Computed values

Sc2HfS5 [Cmcm], holes by HSE06 + spin-orbit coupling -> thermoelectric power at 600 K and a carrier density of 1e+18 cm⁻³ 554 μV K⁻¹, thermoelectric power at 600 K and a carrier density of 1e+19 cm⁻³ 357 μV K⁻¹, thermoelectric power at 600 K and a carrier density of 1e+20 cm⁻³ 174 μV K⁻¹, thermoelectric power at 600 K and a carrier density of 1e+21 cm⁻³ 59 μV K⁻¹
YBiAs₂O₈ [I-4m2], holes by HSE06 + spin-orbit coupling -> thermoelectric power at 600 K and a carrier density of 1e+18 cm⁻³ 654 μV K⁻¹, thermoelectric power at 600 K and a carrier density of 1e+19 cm⁻³ 456 μV K⁻¹, thermoelectric power at 600 K and a carrier density of 1e+20 cm⁻³ 260 μV K⁻¹, thermoelectric power at 600 K and a carrier density of 1e+21 cm⁻³ 83 μV K⁻¹
CdPtF6 [R-3], electrons by r2SCAN + spin-orbit coupling -> thermoelectric power at 600 K and a carrier density of 1e+18 cm⁻³ -788 μV K⁻¹, thermoelectric power at 600 K and a carrier density of 1e+19 cm⁻³ -590 μV K⁻¹, thermoelectric power at 600 K and a carrier density of 1e+20 cm⁻³ -392 μV K⁻¹, thermoelectric power at 600 K and a carrier density of 1e+21 cm⁻³ -197 μV K⁻¹
Zn₂AgBO₄ [I-42m], n-type carriers by HSE06 + spin-orbit coupling -> thermoelectric power at 600 K and a carrier density of 1e+18 cm⁻³ -442 μV K⁻¹, thermoelectric power at 600 K and a carrier density of 1e+19 cm⁻³ -248 μV K⁻¹, thermoelectric power at 600 K and a carrier density of 1e+20 cm⁻³ -90 μV K⁻¹
LiBaAlF6 [P21/c], holes by r2SCAN + spin-orbit coupling (remark: The holes are so heavy that they may hop rather than move in bands, which the calculation assumes) -> thermoelectric power at 600 K and a carrier density of 1e+18 cm⁻³ 903 μV K⁻¹, thermoelectric power at 600 K and a carrier density of 1e+19 cm⁻³ 704 μV K⁻¹, thermoelectric power at 600 K and a carrier density of 1e+20 cm⁻³ 506 μV K⁻¹, thermoelectric power at 600 K and a carrier density of 1e+21 cm⁻³ 308 μV K⁻¹
high tridymite (silica), holes by HSE06 + spin-orbit coupling -> thermoelectric power at 600 K and a carrier density of 1e+18 cm⁻³ 814 μV K⁻¹, thermoelectric power at 600 K and a carrier density of 1e+19 cm⁻³ 616 μV K⁻¹, thermoelectric power at 600 K and a carrier density of 1e+20 cm⁻³ 417 μV K⁻¹, thermoelectric power at 600 K and a carrier density of 1e+21 cm⁻³ 218 μV K⁻¹
GaCoFeTi [F-43m], n-type carriers by HSE06 + spin-orbit coupling -> thermoelectric power at 600 K and a carrier density of 1e+18 cm⁻³ -789 μV K⁻¹, thermoelectric power at 600 K and a carrier density of 1e+19 cm⁻³ -591 μV K⁻¹, thermoelectric power at 600 K and a carrier density of 1e+20 cm⁻³ -394 μV K⁻¹, thermoelectric power at 600 K and a carrier density of 1e+21 cm⁻³ -205 μV K⁻¹
Cs₂H₆TeO₆Cl₂ [P2₁/c], holes by HSE06 + spin-orbit coupling (remark: The holes are so heavy that they may hop rather than move in bands, which the calculation assumes) -> thermoelectric power at 600 K and a carrier density of 1e+18 cm⁻³ 809 μV K⁻¹, thermoelectric power at 600 K and a carrier density of 1e+19 cm⁻³ 611 μV K⁻¹, thermoelectric power at 600 K and a carrier density of 1e+20 cm⁻³ 412 μV K⁻¹, thermoelectric power at 600 K and a carrier density of 1e+21 cm⁻³ 211 μV K⁻¹
ScAgSeS [R3m], holes by r2SCAN + spin-orbit coupling -> thermoelectric power at 600 K and a carrier density of 1e+18 cm⁻³ 518 μV K⁻¹, thermoelectric power at 600 K and a carrier density of 1e+19 cm⁻³ 325 μV K⁻¹, thermoelectric power at 600 K and a carrier density of 1e+20 cm⁻³ 166 μV K⁻¹, thermoelectric power at 600 K and a carrier density of 1e+21 cm⁻³ 88 μV K⁻¹
GaCa₃N₃ [P6₃/m], holes by HSE06 + spin-orbit coupling -> thermoelectric power at 600 K and a carrier density of 1e+18 cm⁻³ 735 μV K⁻¹, thermoelectric power at 600 K and a carrier density of 1e+19 cm⁻³ 536 μV K⁻¹, thermoelectric power at 600 K and a carrier density of 1e+20 cm⁻³ 338 μV K⁻¹, thermoelectric power at 600 K and a carrier density of 1e+21 cm⁻³ 144 μV K⁻¹
Sb2S3 [P-1], holes by HSE06 + spin-orbit coupling -> thermoelectric power at 600 K and a carrier density of 1e+18 cm⁻³ 650 μV K⁻¹, thermoelectric power at 600 K and a carrier density of 1e+19 cm⁻³ 452 μV K⁻¹, thermoelectric power at 600 K and a carrier density of 1e+20 cm⁻³ 257 μV K⁻¹, thermoelectric power at 600 K and a carrier density of 1e+21 cm⁻³ 96 μV K⁻¹
CuGa2AsTe2 [I-4m2], holes by HSE06 + spin-orbit coupling -> thermoelectric power at 600 K and a carrier density of 1e+18 cm⁻³ 510 μV K⁻¹, thermoelectric power at 600 K and a carrier density of 1e+19 cm⁻³ 321 μV K⁻¹, thermoelectric power at 600 K and a carrier density of 1e+20 cm⁻³ 162 μV K⁻¹, thermoelectric power at 600 K and a carrier density of 1e+21 cm⁻³ 66 μV K⁻¹
InSiTe [R-3m], n-type carriers by r2SCAN + spin-orbit coupling (remark: The undoped crystal's own electrons and holes change the coefficient by 10 μV/K or more up to 10¹⁸ per cm³ at 600 K and up to 10¹⁹ at 900 K, and the second set's often at heavier doping and lower temperature too. Those values hang on the gap, and on giving electrons and holes the same relaxation time. r2SCAN usually makes a gap too narrow. HSE06 gives these bands a gap of 0.78 eV) -> thermoelectric power at 600 K and a carrier density of 1e+18 cm⁻³ -501 μV K⁻¹, thermoelectric power at 600 K and a carrier density of 1e+19 cm⁻³ -336 μV K⁻¹, thermoelectric power at 600 K and a carrier density of 1e+20 cm⁻³ -188 μV K⁻¹, thermoelectric power at 600 K and a carrier density of 1e+21 cm⁻³ -67 μV K⁻¹
WLa₆O₁₂ [R-3], n-type carriers by HSE06 + spin-orbit coupling (remark: The electrons are so heavy that they may hop rather than move in bands, which the calculation assumes) -> thermoelectric power at 600 K and a carrier density of 1e+18 cm⁻³ -770 μV K⁻¹, thermoelectric power at 600 K and a carrier density of 1e+19 cm⁻³ -572 μV K⁻¹, thermoelectric power at 600 K and a carrier density of 1e+20 cm⁻³ -373 μV K⁻¹, thermoelectric power at 600 K and a carrier density of 1e+21 cm⁻³ -166 μV K⁻¹
ScAu₃O₆ [P-1], holes by r2SCAN + spin-orbit coupling (remark: The undoped crystal's own electrons and holes change the coefficient by 10 μV/K or more up to 10¹⁸ per cm³ at 900 K, and the second set's often at heavier doping and lower temperature too. Those values hang on the gap, and on giving electrons and holes the same relaxation time. r2SCAN usually makes a gap too narrow. HSE06 gives these bands a gap of 2.52 eV) -> thermoelectric power at 600 K and a carrier density of 1e+18 cm⁻³ 722 μV K⁻¹, thermoelectric power at 600 K and a carrier density of 1e+19 cm⁻³ 524 μV K⁻¹, thermoelectric power at 600 K and a carrier density of 1e+20 cm⁻³ 330 μV K⁻¹, thermoelectric power at 600 K and a carrier density of 1e+21 cm⁻³ 162 μV K⁻¹
β-cobalt oxyhydroxide, holes by HSE06 + spin-orbit coupling -> thermoelectric power at 600 K and a carrier density of 1e+18 cm⁻³ 813 μV K⁻¹, thermoelectric power at 600 K and a carrier density of 1e+19 cm⁻³ 615 μV K⁻¹, thermoelectric power at 600 K and a carrier density of 1e+20 cm⁻³ 416 μV K⁻¹, thermoelectric power at 600 K and a carrier density of 1e+21 cm⁻³ 220 μV K⁻¹